Simulation summary

1. WSn3S6Se2 (Pm, #6): rev-vdW-DF2 mean atomic volume 23.2 Å^3/atom
2. Ca3Y (Cmmm): WC mean atomic volume 36.3 Å^3/atom
3. Mn4Co5 (I4/mmm, #139): GAM mean atomic volume 12.6 Å^3/atom
4. MnFe4Pt3Co4 (Pmmm, #47): DFT-r2SCAN mean atomic volume 12.9 Å^3/atom